lithium copper indium telluride LiCuIn2Te4 (space group No. 82) by strained cells' stresses (r²SCAN+rVV10) => P-wave modulus M as provided to AMSET 60 GPa
strontium phosphide Sr5P8 (space group No. 12) by strained cells' stresses (r²SCAN+rVV10) => P-wave modulus M as provided to AMSET 98 GPa
SrAg2GeSe4 (space group No. 23) by strained cells' stresses (r²SCAN) => P-wave modulus M as provided to AMSET 60 GPa
Ba4In6O13 (space group Iba2) by strained cells' stresses (r²SCAN) => P-wave modulus M as provided to AMSET 181 GPa
tantalum iodide TaI4 (space group No. 12) by strained cells' stresses (r²SCAN+rVV10) => P-wave modulus M as provided to AMSET 31 GPa
Cu2Al2Te3S (space group No. 5) by strained cells' stresses (r²SCAN) => P-wave modulus M as provided to AMSET 101 GPa
Cu2ZnSiSe3S (space group No. 1), temperature: 900, bands: hse06, carriers: holes, doping: 19 by strained cells' stresses (r²SCAN) => P-wave modulus M as provided to AMSET 119 GPa
kesterite Cu2ZnGeS4 (space group I-4) by strained cells' stresses (r²SCAN) => P-wave modulus M as provided to AMSET 133 GPa
SrNb8O14 (space group Pbam), temperature: 600, bands: hse06, carriers: electrons, doping: 19 by strained cells' stresses (r²SCAN) => P-wave modulus M as provided to AMSET 334 GPa
epsilon-Ag2V4O11 by strained cells' stresses (r²SCAN) => P-wave modulus M as provided to AMSET 136 GPa
chalcopyrite CuAlS2 (space group I-42d) by strained cells' stresses (r²SCAN+rVV10) => P-wave modulus M as provided to AMSET 142 GPa
B2CS (space group I-42d) by strained cells' stresses (r²SCAN) => P-wave modulus M as provided to AMSET 519 GPa
Zn2GaO2N (space group Cmc21) by strained cells' stresses (r²SCAN) => P-wave modulus M as provided to AMSET 243 GPa
Na2AuAs (space group Cmcm) by strained cells' stresses (r²SCAN) => P-wave modulus M as provided to AMSET 57 GPa
SnS (space group Pnma) by strained cells' stresses (r²SCAN+rVV10) => P-wave modulus M as provided to AMSET 62 GPa
ZnInAsSe (space group Pmn21), temperature: 900, bands: hse06, carriers: electrons, doping: 19 by strained cells' stresses (r²SCAN) => P-wave modulus M as provided to AMSET 97 GPa
Cd5SeS4 (space group No. 160) by strained cells' stresses (r²SCAN) => P-wave modulus M as provided to AMSET 81 GPa
Be4Te3Se (space group No. 121), temperature: 900, bands: hse06, carriers: electrons, doping: 19 by strained cells' stresses (r²SCAN+rVV10) => P-wave modulus M as provided to AMSET 126 GPa
zinc hafnium oxide Zn2HfO4 (space group No. 12) by strained cells' stresses (r²SCAN) => P-wave modulus M as provided to AMSET 175 GPa
Y-V-Ni-Sn compound YVNi2Sn2 (space group No. 160) by strained cells' stresses (r²SCAN) => P-wave modulus M as provided to AMSET 185 GPa
indium aluminum antimonide InAlSb2 (space group No. 115) by strained cells' stresses (r²SCAN+rVV10) => P-wave modulus M as provided to AMSET 87 GPa
AlSiCN (space group No. 31), temperature: 600, bands: hse06, carriers: holes, doping: 19 by strained cells' stresses (r²SCAN) => P-wave modulus M as provided to AMSET 432 GPa
Al2SiTe (space group No. 122) by strained cells' stresses (r²SCAN+rVV10) => P-wave modulus M as provided to AMSET 103 GPa
CaPo (space group No. 225), temperature: 300, bands: hse06, carriers: holes, doping: 19 by strained cells' stresses (r²SCAN) => P-wave modulus M as provided to AMSET 66 GPa